| compound | system | theory | remark | thermodynamic threshold energy at 0 K [eV] |
|---|---|---|---|---|
| gas-phase dissociative ionization e⁻ + PMe2(OtBu) → PMe2⁺ + OtBu + 2 e⁻ | - | CCSD(T)//ωB97X-D3(BJ) | not checked against measurements | 11.68 |
| gas-phase dissociative ionization e⁻ + ScCl2(OSiMe3) → ScCl2⁺ + OSiMe3 + 2 e⁻ | - | B2GP-PLYP-D3(BJ)//ωB97X-D3(BJ) | not checked against measurements | 13.12 |
| gas-phase dissociative electron attachment e⁻ + TiCl3(dmp) → TiCl2(dmp) + Cl⁻ | dmp: 3-dimethylaminopropyl | r²SCAN-D4//ωB97X-D3(BJ) | not checked against measurements | 0.36 |
| gas-phase dissociative ionization e⁻ + Ru(NH2)(hfac)(CO)2 → Ru(hfac)(CO)2 + NH2⁺ + 2 e⁻ | hfac: hexafluoroacetylacetonato | r²SCAN-D4//ωB97X-D3(BJ) | not checked against measurements | 13.31 |